DFT results

According to DFT-HSE06, the complex formed by magnesium on the aluminum site and an aluminum vacancy (Mg_Al–V_Al) in 2H-aluminum nitride (M_tot = 2 μ_B at q = +2, M_tot = 1 μ_B at q = +1, metastable state at q = +1) (remark: the same atoms are lower as another defect; one charge is never the lowest (negative U); from an extrapolated curve; such values missed their lab check) has a lattice relaxation energy in charge state +2, starting from the relaxed structure of charge state +1 of 0.78 eV and an electron–phonon coupling strength (Huang–Rhys factor) in charge state +2, from the geometry of charge state +1 of 11. At the DD-r2SCAN level, Sn on Si's site next to interstitial Cl in diamond cubic Si (space group Fd-3m) (net spin 0 μB at charge +1 and 1 μB at charge 0) (remark: the pair isn't bound at some charges; such values missed their lab check) shows a lattice relaxation energy in charge state +1, starting from the relaxed structure of charge state 0 of 0.14 eV, an electron–phonon coupling strength (Huang–Rhys factor) in charge state +1, from the geometry of charge state 0 of 5.7, an effective phonon energy ħΩ in charge state +1, along the +1/0 configuration coordinate of 24 meV, an effective phonon energy ħΩ in charge state 0, along the +1/0 configuration coordinate of 13 meV and an emission linewidth at 0 K for hole capture by the 0 charge state of 0.17 eV. According to DD-r2SCAN, the complex formed by tin on the gallium site and an arsenic vacancy (Sn_Ga–V_As) in ZB gallium arsenide (total magnetic moment 0 μB for q = 0 and 1 μB for q = -1) (remark: the same atoms are lower as another defect; such values missed their lab check) has a lattice relaxation energy in charge state 0, starting from the relaxed structure of charge state -1 of 0.30 eV, an electron–phonon coupling strength (Huang–Rhys factor) in charge state 0, from the geometry of charge state -1 of 26, an effective phonon energy ħΩ in charge state 0, along the 0/-1 configuration coordinate of 11 meV, a lattice relaxation energy in charge state -1, starting from the relaxed structure of charge state 0 of 0.49 eV, an electron–phonon coupling strength (Huang–Rhys factor) in charge state -1, from the geometry of charge state 0 of 39 and an effective phonon energy ħΩ in charge state -1, along the 0/-1 configuration coordinate of 12 meV. At the HISS level, the complex formed by copper on the zinc site and a zinc vacancy (Cu_Zn–V_Zn) in wurtzite zinc oxide (space group P6₃mc, No. 186) (M_tot = 2 μ_B at q = -1, M_tot = 1 μ_B at q = -2, metastable state at q = -1) (remark: such values missed their lab check) shows a lattice relaxation energy in charge state -1, starting from the relaxed structure of charge state -2 of 0.80 eV, an electron–phonon coupling strength (Huang–Rhys factor) in charge state -1, from the geometry of charge state -2 of 30, an effective phonon energy ħΩ in charge state -1, along the -1/-2 configuration coordinate of 22 meV, a lattice relaxation energy in charge state -2, starting from the relaxed structure of charge state -1 of 1.06 eV, an electron–phonon coupling strength (Huang–Rhys factor) in charge state -2, from the geometry of charge state -1 of 33 and an effective phonon energy ħΩ in charge state -2, along the -1/-2 configuration coordinate of 29 meV. According to DFT-r2SCAN, Zr on Si's site next to a vacancy of Si in α-quartz SiO2 (space group P3221) (net spin 0 μB at charge 0 and 1 μB at charge -1) (remark: a lower electronic state was found; such values missed their lab check) has a lattice relaxation energy in charge state 0, starting from the relaxed structure of charge state -1 of 1.59 eV and a lattice relaxation energy in charge state -1, starting from the relaxed structure of charge state 0 of 4.33 eV. At the DD-r2SCAN level, the complex formed by carbon on the aluminum site and an oxygen vacancy (C_Al–V_O) in alpha-alumina (space group R3̄c, No. 167) (total magnetic moment 1 μB for q = +2 and 0 μB for q = +1) (remark: one charge is never the lowest (negative U); a lower electronic state was found; such values missed their lab check) shows a lattice relaxation energy in charge state +2, starting from the relaxed structure of charge state +1 of 2.65 eV and a lattice relaxation energy in charge state +1, starting from the relaxed structure of charge state +2 of 3.53 eV. According to DFT-HSE06, the complex formed by yttrium on the zirconium site and an oxygen vacancy (Y_Zr–V_O) in ordered Hf₀.₅Zr₀.₅O₂ (space group Pc, No. 7) (1Hf+2Zr-coordinated O site (mean 2.11 Å), net spin polarization 0 μB in the -1 charge state and 1 μB in the -2 charge state, -1 state taken in its metastable configuration) (remark: one charge is never the lowest (negative U); the pair isn't bound at some charges; such values missed their lab check) has a lattice relaxation energy in charge state -1, starting from the relaxed structure of charge state -2 of 0.88 eV, an electron–phonon coupling strength (Huang–Rhys factor) in charge state -1, from the geometry of charge state -2 of 23, an effective phonon energy ħΩ in charge state -1, along the -1/-2 configuration coordinate of 31 meV and an effective phonon energy ħΩ in charge state -2, along the -1/-2 configuration coordinate of 29 meV. At the DFT-r2SCAN level, N on O's site next to a vacancy of O in bixbyite In2O3 (space group Ia-3) (net spin 1 μB at charge +2 and 0 μB at charge +1, in a metastable form at charge +1) (remark: one charge is never the lowest (negative U); such values missed their lab check) shows a lattice relaxation energy in charge state +2, starting from the relaxed structure of charge state +1 of 0.74 eV, an electron–phonon coupling strength (Huang–Rhys factor) in charge state +2, from the geometry of charge state +1 of 26, an effective phonon energy ħΩ in charge state +2, along the +2/+1 configuration coordinate of 23 meV, a lattice relaxation energy in charge state +1, starting from the relaxed structure of charge state +2 of 0.88 eV, an electron–phonon coupling strength (Huang–Rhys factor) in charge state +1, from the geometry of charge state +2 of 25 and an effective phonon energy ħΩ in charge state +1, along the +2/+1 configuration coordinate of 30 meV.